Computed values

r2SCAN molecular dynamics gives the recoil ejection of Cl from the surface of AlN(0001), with NH2 on three in four of the top Al atoms and NH3 on the rest, then modified (NH2 replaced by Cl: 1.0 per nm²) (kick along the outward normal to the Cl atom, which has 1 Cl-Al bond to the surface and lies 0.22 Å below the highest atom, 1.00 nm² cell at 0 K, one trajectory after a recoil of 6.736 eV) a force pulling the Cl atom back toward the surface at 68.78 fs of 0.64 eV/Å. r2SCAN+rVV10 gives a C atom (in C3H7O2V; bonded to 3 H and C; one of 2 alike) of the adsorbed product of the step O-VO(OiPr)2* + H → O-VO(OiPr)* + iPrOH (earlier: VO(OiPr)3 binds at O-H and loses OiPr as iPrOH) on α-cristobalite SiO₂(101) surface with 4.9 single silanol groups per nm² (coverage 0.61 per nm²) (remark: the product may have lower forms) a bond distance R(C–H) of 1.09 Å, a bond distance R(C–C) of 1.52 Å and a height above the topmost non-hydrogen atom of the adsorbate-free surface of 3.4 Å. HSE06 ΔSCF on r2SCAN+rVV10 geometries predicts that a surface O atom (bonded to H and Hf, and to Ta of the adsorbate; donating an H bond to O; 0.1 Å below the adsorbate-free surface's top heavy atom) beside intact adsorbed Ta(NMe2)5 on amorphous HfO2 with 6.7 OH per nm² (coverage 0.84 per nm²) (remark: its lab check passed, but had no case like this; one small patch, and a learned potential made the glass; a bond of the surface opens) has an O 1s binding energy (referenced to the vacuum level of the adsorbate-free surface, calibrated to one measured line) of 535.50 eV and an EB(O 1s) − EB(substrate O 1s) of 1.15 eV. HSE06 hybrid DFT gives a defect pair of a sulfur atom occupying a nitrogen lattice site and a vacancy on the gallium sublattice in alpha-GaN (in its lowest form at each charge) (remark: not checked against measurements) a defect relaxation volume for q = 0 of 9.4 Å³, a formation energy sensitivity to equibiaxial tensile strain in the (001) plane for the defect with charge 0, ∂E_form/∂ε of -168 meV/%, a strain sensitivity of the defect formation energy under [100] uniaxial tensile stress, signed minimum over orientations (q = 0) of -72 meV/% and a strain sensitivity of the defect formation energy under [100] uniaxial tensile stress, signed maximum over orientations (q = 0) of -28 meV/%. harmonic transition-state theory on optB88-vdW//rev-vdW-DF2 predicts that CH₃CH₂I* → CH₃CHI* + H* on Ru(0001) already carrying 2.0 × 10¹⁴ CH₂CHCHCH₂/cm² (1.02 nm² cell) (remark: the same calculation in rev-vdW-DF2 missed its lab check on clean surfaces' barriers; any barrier to entering the layer is left out; only an estimate, as no saddle converged; further bonds break past the saddle) has a log10 of the probability of reaction per impinging gas molecule at 300 °C, provided the layer does not block it of -3.6. HSE06 hybrid DFT predicts that P on O's site in beta-Ga2O3 [C2/m] (on the O site with 3 Ga neighbours at a mean 1.91 Å, net spin 1 μB at charge +2 and 0 μB at charge +1, in a metastable form at charge +1) (remark: one charge is never the lowest (negative U)) has a total mass-weighted distortion ΔQ (+2/+1) of 3.01 amu^½ Å and a max. atomic displacement, +2/+1 of 0.19 Å. DD-r2SCAN predicts that a defect pair of substitutional zinc and the silicon self-interstitial in c-Si (net spin 1 μB at charge +1 and 0 μB at charge 0) (remark: it has rearranged away from the named sites; such values missed their lab check) has a Franck–Condon shift dFC in charge state +1, from the geometry of charge state 0 of 0.01 eV, a S (q = +1, from the q = 0 geometry) of 0.30, an effective phonon energy ħΩ in charge state +1, along the +1/0 configuration coordinate of 35 meV, a Franck–Condon shift dFC in charge state 0, from the geometry of charge state +1 of 0.01 eV, a S (q = 0, from the q = +1 geometry) of 0.30 and an effective phonon energy ħΩ in charge state 0, along the +1/0 configuration coordinate of 35 meV. PBEsol ΔSCF on r2SCAN+rVV10 geometries predicts that a Si atom (bonded to 2 H and 2 N, and to O of the surface) of intact adsorbed SiH2(NMe2)2 on bare alpha-Al₂O₃ (0001) (coverage 0.73 per nm²) (remark: its lab check passed, but had no case like this; partly dissociated, with a bond stretched by over 18%; a bond of the surface opens) has a Si 2p3/2 binding energy (referenced to the vacuum level of the adsorbate-free surface, calibrated to one measured line) of 106.47 eV. rev-vdW-DF2//r2SCAN+rVV10 predicts that the reaction Hf* + 4 F* + CH3COOH(g) → Hf vacancy + HfF3(CH3COO)(g) + HF(g) at a top Hf atom (originally bonded to 6 F; already out on the surface, 6.3 Å from its lattice site) on HfO₂(-111) (monoclinic, fluorinated surface, 18.3 F/nm²) (in a rebuilt form of the surface, 1.31 nm² cell) (remark: r2SCAN+rVV10 missed its lab check on which materials etch; the surface has many rebuilt forms, and lower ones may exist; the surface is metastable, as it has a lower form) has a ΔE_overall per atom removed of 2.15 eV. optB88-vdW//rev-vdW-DF2 gives the reaction TiI4* → TiI3* + I* on Al-terminated γ-TiAl(110) precovered with 3.7 CH3CH(CH2)CH3 per nm² (1.37 nm² cell) (remark: the same calculation in rev-vdW-DF2 missed its lab check on clean surfaces' barriers; the surface itself rearranges; an adsorbed state may be short-lived; the layer rearranges into a higher form than its reference, and a lower one may exist; may include a further rebuilding of the surface; DFT didn't follow the whole path) an intrinsic activation energy of the surface step, from the adsorbed reactant of 1.56 eV. HSE06 hybrid DFT gives a defect pair of a chlorine atom occupying an oxygen lattice site and a strontium atom occupying a zirconium lattice site in baddeleyite (ZrO₂) (charge -2, spin 1/2, on the O site with 3 Zr at a mean 2.09 Å, about C1 symmetry, nucleus: O with 4 Zr at 2.14 to 2.30 Å, 3.75 Å from the atom with the most spin) a ¹⁷O isotropic hyperfine coupling constant of -0.78 MHz, an axial component of the ¹⁷O hyperfine tensor, (A∥ − A_iso)/2 of -2.21 MHz, a ¹⁷O nuclear quadrupole coupling e²Qq/h of -0.47 MHz, an EFG asymmetry (Vxx − Vyy)/Vzz of 0.55, a net spin within the atom's Voronoi cell of 0.022 electrons and a p-orbital spin population in the atom's PAW sphere of 0.008 electrons. r2SCAN meta-GGA gives interfacial diffusion of Ti along the N-terminated Cu(111)–TiN(111) coincidence boundary (matched at 4:3 surface cells, rotated by 30°, TiN strained by -2.4% and -2.4%) (remark: this method missed its lab check; an idealized interface) an activation enthalpy of diffusion in the [-101] direction, including any defect formation enthalpy of 1.87 eV, an activation enthalpy of diffusion in the [1-21] direction, including any defect formation enthalpy of 1.87 eV, a change in diffusion activation energy from bulk to boundary (direction of lowest activation energy) of 0.00 eV and a difference between grain-boundary and bulk activation energies plus segregation energy (lowest-barrier direction) of -2.63 eV. RPBE//r2SCAN+rVV10 predicts that the etch step *OH + *OH → *O + H2O(g) (H2O forming from OH and a neighbouring OH; once the site has reacted with 2 HBr) on bare monoclinic WO3(001) (1.08 nm² cell) (remark: not checked against measurements; the initial surface may have a lower form) has a ΔE‡ of 0.95 eV and a reverse barrier from the adsorbed products of 1.22 eV. LAK with a full core hole on r2SCAN geometries predicts that an O atom (of a hydroxyl; neighbours In at 2.10 Å (which has 6 O), In at 2.14 Å (5 O); H at 0.995 Å; 1.0 Å from the defect) at interstitial H (charge +1; as a hydroxyl; nearest metals Zn at 2.6 Å, In at 2.6 Å, Ga at 2.6 Å, In at 2.7 Å and Zn at 2.8 Å) in amorphous InGaZnO₄ (1 eV broadening, energy scale calibrated to ZnO's measured peak) (remark: such values missed their lab check; a learned potential made the glass; includes a lasting rearrangement of the glass) has a X-ray absorption onset E_onset at the O K edge (0.25 Mb criterion) of 532.80 eV, a center of gravity of the O K-edge absorption from 528 to 548 eV of 539.58 eV, a position of the 1st of 3 absorption peaks at the O K edge of 536.2 eV, an O K-edge NEXAFS peak energy (2nd peak out of 3) of 539.3 eV and an energy of the 3rd of 3 absorption maxima at the oxygen K edge of 547.1 eV. r2SCAN meta-GGA gives V_N near the interfaces of SiO₂ on polar-terminated Al₀.₂₅Ga₀.₇₅N (0.7 Å into the Al0.25Ga0.75N from interface 2, the N face, (000-1), of Al0.25Ga0.75N against SiO2, at a site bonded to 1 Al + 2 Ga + 1 Si) (remark: one site in one model; a metastable level in HSE06; the defect moves or rebonds away from this site; includes a wider rearrangement of the stack; its rebonding leaves an atom further out short of a bond; the same calculation in HSE06 missed its lab check) a +3/+2 CTL relative to the Al₀.₂₅Ga₀.₇₅N VBM of 1.43 eV and a +2/+1 CTL relative to the Al₀.₂₅Ga₀.₇₅N VBM of 0.14 eV. r2SCAN+rVV10//rev-vdW-DF2 predicts that SiH₃ adsorbed on a Rh(111) slab already carrying 2.5 Me-amd per nm² (1.57 nm² cell, Me-amd: N,N'-dimethylacetamidinate) (remark: the same calculation in rev-vdW-DF2 missed its lab check on clean surfaces; a bond is so stretched that an adsorbate may be little more than its pieces; the slab's lower magnetic state isn't used) has a formation energy w.r.t. SiH₄(g) + H₂(g) of -2.71 eV. ωB97X-D3(BJ) predicts that the protonolysis channel of the gas-phase IrF₆ + CH₃C(O)OH reaction leading to Ir(CH₃C(O)O)F₅ + HF has an activation entropy at 298 K and 1 bar from separated reactants, quartet path of -128.4 J/(mol K) and a zero-point contribution to the activation enthalpy from separated reactants, quartet path of -10.7 kJ/mol. r2SCAN ΔSCF on r2SCAN+rVV10 geometries gives a surface C atom (bonded to 3 Si, and to O of the adsorbate; level with the adsorbate-free surface's top heavy atom) beside reacted O2 (turned into HO2 (with H from the slab, on C)) on 4H-SiC(000-1) with a full monolayer of hydrogen atop the surface carbon atoms (coverage 1.02 per nm²) (remark: other products may be lower) a C 1s binding energy (referenced to the vacuum level of the adsorbate-free surface, calibrated to one measured line) of 287.73 eV, an EB(C 1s) − EB(substrate C 1s) of 1.84 eV, a C 1s initial-state shift vs. the substrate line of 1.57 eV and a final-state component of the C 1s CLS (referenced to the substrate line) of 0.27 eV. one-shot HSE06 on r2SCAN+rVV10 orbitals and geometries gives a free-standing α-PbO₂-type (Pbcn) GeO₂(100) slab with 6 cation layers (indexed on a 4.3 × 5.3 × 4.8 Å cell, with 3 H2O taken up on each face per 25 Å² cell) (remark: the same calculation in r2SCAN+rVV10 missed its lab check) a surface energy σ (mean of both faces, relative to the crystal and free H2O at 0 K) of -0.49 J/m^2 and a ΔE_ads per H₂O vs. the bare slab (exothermic if negative) of -1.128 eV. ωB97X-D3(BJ) gives the transition state of the gas-phase protolysis Ti(N(CH3)2)2Cl2 + HCl → Ti(N(CH3)2)Cl3 + HN(CH3)2 (singlet path) an abs(ν_imag) of 618 cm^-1 and a Hirshfeld fragment charge (first reactant) of 0.26 e. r2SCAN-D4/SMD//B3LYP-D4 predicts that the aqueous cleavage of the P-O bond of PO(OH)2-OSi(OH)3 (a cluster model of phosphosilicate glass) by HF (3 further explicit waters, etchant at 1 mol/L, associative path) (remark: this method missed its lab check; the change with temperature is unreliable) has a common logarithm of the transition-state theory (TST) rate per bond per second in 1 molar etchant at 80 °C of -4.0. G0W0@ωB97X-D3(BJ)//ωB97X-D3(BJ) predicts that gaseous InCpMe (name: (cyclopentadienyl)(methyl)indium) (remark: not checked against measurements) has a binding energy of occupied level 1, counted from the highest, with levels of like energy grouped of 6.7 eV, a binding energy of occupied level 2, counted from the highest, with levels of like energy grouped of 8.4 eV, a binding energy of occupied level 3, counted from the highest, with levels of like energy grouped of 8.9 eV, a binding energy of occupied level 4, counted from the highest, with levels of like energy grouped of 10.0 eV, a binding energy of occupied level 5, counted from the highest, with levels of like energy grouped of 10.9 eV and a binding energy of occupied level 6, counted from the highest, with levels of like energy grouped of 12.8 eV.